| compound | case | theory | remark | result |
|---|---|---|---|---|
| Mo(110) surface with a 1/2 ML (2×1) oxygen overlayer in threefold sites | Si atom (in C3H9Si; bonded to 3 C, and to O of the surface) of reacted SiMe3(OEt) (split into C3H9Si (on O) and C2H5O (on Mo)), adsorbate coverage of 0.89 per nm² | PBEsol ΔSCF on r2SCAN+rVV10 geometries | not checked against measurements; other products may be lower | core-level Si 2p3/2 binding-energy shift (relative to Si bonded to O and 3 C in gaseous SiMe3(OEt), after adding the adsorbate-free surface's work function) -0.02 eV |
| α-cristobalite SiO2(101) with 4.9 single silanols per nm² | Si atom (in C3H7Cl2Si; bonded to C and 2 Cl, and to O of the surface) of the adsorbed product of the step O-H* + Si(nPr)Cl3 → O-Si(nPr)Cl2* + HCl, coverage 0.61 per nm² | HSE06 ΔSCF on r2SCAN+rVV10 geometries | not checked against measurements; the product may have lower forms | core-level Si 2p3/2 binding-energy shift (relative to Si bonded to C and 3 Cl in gaseous Si(nPr)Cl3) -0.41 eV |
| clean α-Al2O3(0001) surface | Si atom (in C3H9Si; bonded to 3 C, and to O of the surface) of the adsorbed product of the step SiMe3Cl → SiMe3* + Cl*, adsorbate coverage of 0.73 per nm² | PBEsol ΔSCF on r2SCAN+rVV10 geometries | not checked against measurements; the product may have lower forms | Si 2p3/2 XPS chemical shift vs. Si bonded to 3 C and one Cl in gas-phase TMCS -1.00 eV |
| clean Ru(0001) | Si atom (bonded to H and 3 Cl) of intact adsorbed SiHCl3, adsorbate coverage of 0.99 per nm² | r2SCAN ΔSCF on r2SCAN+rVV10 geometries | not checked against measurements; at best metastable, as a reacted form is lower | Si 2p3/2 CLS after adding the surface's pre-adsorption work function (ref. Si bonded to H and 3 Cl in SiHCl3 gas) -1.43 eV; initial-state part of the Si 2p3/2 shift (relative to Si bonded to H and 3 Cl in gaseous SiHCl3, after adding the adsorbate-free surface's work function) 1.56 eV; final-state (screening) part of the Si 2p3/2 shift (relative to Si bonded to H and 3 Cl in gaseous SiHCl3, after adding the adsorbate-free surface's work function) -2.99 eV |